First-principles data

Within r2SCAN+rVV10, an In atom (in CH3In; bonded to C, and to 3 Ir of the surface) of reacted InMe3 (split into CH3In (on Ir) and 2 × CH3 (on Ir)) on Ir(111) (clean surface) (surface coverage 0.98 nm⁻²) (remark: other products may be lower) is found to have a bond distance R(In–C) of 2.14 angstrom, a length of the shortest bond from indium to surface iridium of 2.67 angstrom, a max. In-Ir bond length (adsorbate-substrate) of 2.74 angstrom and a height relative to the topmost heavy atom of the surface before adsorption of 2.2 angstrom.